AlAsO4 (I-4) by r2SCAN meta-GGA → mean phonon frequency (Al) 479 cm-1, mean phonon frequency (As) 340 cm-1, mean phonon frequency (O) 495 cm-1
MgTaNbO6 (P21212) by r2SCAN meta-GGA → mean phonon frequency (Mg) 303 cm-1, mean phonon frequency (Ta) 179 cm-1, mean phonon frequency (Nb) 257 cm-1, mean phonon frequency (O) 465 cm-1
CdBe2Se3 (Fdd2) by r2SCAN meta-GGA → mean phonon frequency (Cd) 109 cm-1, mean phonon frequency (Be) 433 cm-1, mean phonon frequency (Se) 161 cm-1
MgHg2Te3 (Cmc21) by r²SCAN+rVV10 → mean phonon frequency (Mg) 227 cm-1, mean phonon frequency (Hg) 58 cm-1, mean phonon frequency (Te) 104 cm-1
Ba4LuRe2O12 (R-3m) by r2SCAN meta-GGA → mean phonon frequency (Ba) 95 cm-1, mean phonon frequency (Lu) 144 cm-1, mean phonon frequency (Re) 197 cm-1, mean phonon frequency (O) 386 cm-1
MnAs2S4 (C2/m) by r²SCAN+rVV10 → mean phonon frequency (Mn) 145 cm-1, mean phonon frequency (As) 145 cm-1, mean phonon frequency (S) 223 cm-1
Ce3(BO3)2Cl3 (P63/m) by r²SCAN+U → mean phonon frequency (Ce) 120 cm-1, mean phonon frequency (B) 901 cm-1, mean phonon frequency (O) 464 cm-1, mean phonon frequency (Cl) 163 cm-1
Na3FeO3 (P21/c) by r²SCAN+U → mean phonon frequency (Na) 204 cm-1, mean phonon frequency (Fe) 275 cm-1, mean phonon frequency (O) 376 cm-1
Ca4GeP4 (P42/nmc) by r2SCAN meta-GGA → mean phonon frequency (Ca) 167 cm-1, mean phonon frequency (Ge) 194 cm-1, mean phonon frequency (P) 229 cm-1
Gd2ZnO4 (C2/m) by r2SCAN meta-GGA → mean phonon frequency (Gd) 143 cm-1, mean phonon frequency (Zn) 165 cm-1, mean phonon frequency (O) 396 cm-1
Ge2TeSe (R3m) by r²SCAN+rVV10 → mean phonon frequency (Ge) 128 cm-1, mean phonon frequency (Te) 106 cm-1, mean phonon frequency (Se) 114 cm-1
Sr6SeS5 (C2/m) by r²SCAN+rVV10 → mean phonon frequency (Sr) 122 cm-1, mean phonon frequency (Se) 132 cm-1, mean phonon frequency (S) 201 cm-1